Computed values

When an As atom occupying a Ge lattice site (AsGe) (site 3 of 10) in tin germanide (Sn2Ge5) (Cm) (1/30 substitution) is calculated with DFT-HSE06 (remark: doubtful), the energy of substitution is 0.20 eV. We ran optPBE-vdW on an In atom occupying a Ga lattice site (InGa) in intermetallic Zn2Ga (I4/mmm) (1/9 substitution) (remark: doubtful: it includes the strain energy of another functional's geometry) and found that its energy of substitution is 0.26 eV. When a Sn atom occupying an As lattice site (SnAs) in zirconium nickel arsenide (ZrNi5As) (P4/mmm) (1/4 substitution) is calculated with DFT-HSE06, the energy of substitution is 1.07 eV. We ran rVV10 on a Si atom occupying a Bi lattice site (SiBi) (site 3 of 3) in bismuth indium sulfide (Bi3InS6) (Cm) (1/9 substitution) and found that its energy of substitution is 0.84 eV. We ran DFT-r2SCAN on a Co atom occupying a Pt lattice site (CoPt) (site 1 of 3) in intermetallic Pt5Al (Cmmm) (1/30 substitution) and found that its energy of substitution is -0.33 eV. We ran OFR2 on an Ag atom occupying a Pt lattice site (AgPt) in intermetallic Ti2Pt (I4/mmm) (1/9 substitution) (remark: doubtful: it includes the strain energy of another functional's geometry) and found that its energy of substitution is 2.13 eV. We ran DFT-HSE06 on Ga substituting for Sn (next to 2 Ag and 5 Au) in Au7AgIn6Sn2 (Pmm2) (1 in 4) and found that its energy of substitution is -0.07 eV. We ran r²SCAN+SOC on an Al atom occupying an In lattice site (AlIn) in intermetallic Ca2Zn2In (P4/mbm) (1/6 substitution) (remark: doubtful: it includes the strain energy of another functional's geometry) and found that its energy of substitution is 0.71 eV. We ran DFT (LDA) on a Na atom occupying a Pb lattice site (NaPb) in lead selenide (PbSe2) (I4/mcm) (1/8 substitution) (remark: doubtful: it includes the strain energy of another functional's geometry) and found that its energy of substitution is -0.94 eV. When an Au atom occupying a Ni lattice site (AuNi) (6-fold site) in intermetallic CaNi5In (C2/m) (1/30 substitution) is calculated with DFT-r2SCAN, the energy of substitution is -0.29 eV. We ran r²SCAN+D3(BJ) on an As atom occupying a Ta lattice site (AsTa) in 2H-Se2Ta (P6_3/mmc) (1/8 substitution) and found that its energy of substitution is 3.60 eV. When Hf substituting for La (site 3 of 3) in BaLa5Sb6 (C2/m) (1 in 15) is calculated with DFT-PBEsol, the energy of substitution is 1.39 eV. We ran MACE-MPA-0 (machine-learned potential) on a Hf atom occupying a Ti lattice site (HfTi) (site 2 of 3) in intermetallic ScTi5Co6 (C2/m) (1/10 substitution) and found that its energy of substitution is 0.10 eV. When a Sn atom occupying an In lattice site (SnIn) in bismuth indium selenide (Bi3InSe6) (Cmc2_1) (1/4 substitution) is calculated with DFT-PBEsol, the energy of substitution is 0.74 eV. When a Cd atom occupying an Au lattice site (CdAu) in intermetallic MgScPtAu (F-43m) (1/16 substitution) is calculated with PET-OMat-S (machine-learned potential), the energy of substitution is 0.95 eV. We ran PET-OMat-S (machine-learned potential) on an Au atom occupying a Zn lattice site (AuZn) in magnesium mercury zinc sulfide (MgHg2ZnS4) (R3m) (1/4 substitution) and found that its energy of substitution is 2.18 eV. When an As atom occupying a Co lattice site (AsCo) in L21 AlCo2Ta (1/16 substitution) is calculated with DFT-PBEsol, the energy of substitution is 2.10 eV. When a Ba atom occupying a Zr lattice site (BaZr) in tetragonal O2Zr (1/16 substitution) is calculated with OFR2 (remark: doubtful: it includes the strain energy of another functional's geometry), the energy of substitution is 6.38 eV. We ran r²SCAN+SOC on Sb substituting for Si (site 3 of 5) in Ge3Si5 (P2/m) (1 in 20) and found that its energy of substitution is 1.01 eV. When Co substituting for Ti in ZrTiTe4 (P2/m) (1 in 4) is calculated with rVV10, the energy of substitution is 2.31 eV. We ran MACE-MPA-0 (machine-learned potential) on an Al atom occupying a Ni lattice site (AlNi) in intermetallic NbIrNiZn (I-4m2) (1/8 substitution) and found that its energy of substitution is 0.03 eV. When a Ru atom occupying a Ti lattice site (RuTi) in ordered Zr0.5Ti0.5Se2 (P2/m) (1/4 substitution) is calculated with r²SCAN+rVV10, the energy of substitution is 3.56 eV. We ran DFT-r2SCAN on Ge substituting for As (site 1 of 4) in In5GaAs4Sb2 (P3m1) (1 in 12) and found that its energy of substitution is 1.21 eV. We ran r²SCAN+rVV10 on an Ag atom occupying an Au lattice site (AgAu) in gold thallium sulfide (AuTlS2) (P4/mbm) (1/8 substitution) and found that its energy of substitution is 0.53 eV.